Compound	Symmetry	System	Theory	Remark	Result
C12H18Cd2Cl4N6Se2	P-1	-	OFR2	doubtful	harmonic average of the effective mass of holes over crystal directions 3.203 m0
Y6UO12	R-3, #148	-	r²SCAN	doubtful	harmonic average of the effective mass of holes over crystal directions 2.358 m0
CrFCl2	Immm, #71	ε_biax = +2% in the (001) plane	rev-vdW-DF2	doubtful	harmonic average of the effective mass of holes over crystal directions 3.318 m0
Cs4Pb2Cl4IBr3	Amm2, #38	-	rSCAN	-	harmonic average of the effective mass of holes over crystal directions 0.445 m0; median photon energy of the optical transitions 7.451 eV